Simulation summary

formula	symmetry	case	theory	remark	zero phonon line (hole capture at charge -1) [eV]	relaxation energy (hole capture at charge -1) [eV]	emission peak if radiative (hole capture at charge -1) [eV]	emission width at 300 K (hole capture at charge -1) [eV]
tetragonal ordered Ga0.5Al0.5Sb	P-4m2	substitutional titanium impurity at the gallium site, alloy with ordered site occupancies	HSE06	this method missed its lab check on levels	0.71	0.08	0.63	0.15